Computed values

We ran r²SCAN on pyrite-type SiN2 and found that its r2SCAN electronic dielectric constant is 5.19.
When the (112) surface of VPdSi in Pnma is calculated with r²SCAN, the work function φ is 4.63 eV.
When orthorhombic LaFe2SbO6 in No. 36 is calculated with r²SCAN, the calculated bandgap energy is 1.83 eV.
When tetragonal BeGaSiP3 in No. 122 is calculated with r2SCAN+rVV10, the magnetization M is 0.00 μB per atom.
We ran r2SCAN+U on monoclinic DyNiPtO4 in No. 3 (remark: 4f levels left out) and found that its calculated minimum vertical gap between the valence and conduction bands is 0.78 eV.
When Bi4TeS5 in C2/m is calculated with G0W0@r2SCAN (with r2SCAN's spin-orbit coupling added), the calculated minimum direct band gap (G0W0+SOC) is 0.42 eV and the calculated direct QP gap minus fundamental QP gap (G_0W_0, SOC included) is 0.03 eV.
When Ni3Pd5Ag in Cmmm is calculated with r²SCAN, the volume is 13.8 Å³ per atom.
When rhombohedral HfFeCu2 in No. 160 is calculated with r²SCAN, the ρ is 10.72 g/cm3, the energy relative to the most stable decomposition products is 173 meV per atom, the energy of cohesion is 4.72 eV atom⁻¹ and the Fermi-level density of states is 0.87 per eV per atom.
We ran diffusion Monte Carlo on cohesion (with LDA's fixed nodes) on CO in Pnma and found that its DMC cohesive energy is 5.64 eV atom⁻¹.
When LiCuMnSe2 in P3m1 is calculated with r²SCAN, the max. atomic moment is 4.13 Bohr magnetons, the spontaneous magnetization is 0.00 T and the E(lowest non-FM order) − E(FM) is -107 meV per magnetic atom.
When triclinic In16O23(O2) in No. 1 (without spin polarization) is calculated with r²SCAN, the volume is 13.0 Å³ per atom.
We ran r2SCAN+rVV10 on tetragonal CaMg4Te5 in No. 139 and found that its mass fraction released as Te in the first step is 65.8 %.
We ran r²SCAN on NbWCo2 in P-3 and found that its max. atomic moment is 1.99 Bohr magnetons, its spontaneous magnetization is 0.76 T, its Fermi-level spin polarization magnitude is 22 % and its E(lowest non-FM order) − E(FM) is 28 meV per magnetic atom.
We ran r²SCAN on cubic Ti3Mn3Sn2 in No. 224 and found that its magnetization M is 0.72 μB per atom.
When monoclinic LaNbO in No. 11 is calculated with r²SCAN, the volume is 17.6 Å³ per atom.
When WTe2 in P31m is calculated with r2SCAN+rVV10, the volume is 26.3 Å³ per atom.
When LaB3C3 in Pm-3n is calculated with r²SCAN, the magnetization M is 0.00 μB per atom.
We ran optB86b-vdW on As4Se3S3 in P31m and found that its ρ is 4.10 g/cm3 and its energy relative to the most stable decomposition products is 42 meV per atom. In the lab, As4Se3S3 (amorphous) shows a density of 3.92 g/cm³.
When monoclinic BiSe2 in No. 12 is calculated with r2SCAN+D4, the volume is 30.4 Å³ per atom.
When a rhombohedral Ta3B(11-20) slab in No. 167 is calculated with r²SCAN, the work function φ is 4.39 eV.
We ran r²SCAN on cubic MgFeIr2 in No. 225 and found that its shear modulus is 109 GPa and its elastic modulus is 278 GPa.
We ran r²SCAN on a tetragonal Mn4Os2Zn2C(100) slab in No. 123 and found that its specific surface energy is 2.03 J/m².
We ran r2SCAN+rVV10 on triclinic SrCoMoN3 in No. 2 and found that its formation energy per atom is -0.61 eV atom⁻¹.
We ran r²SCAN on Lu2Mn3Si in R-3m and found that its B0 is 73 GPa.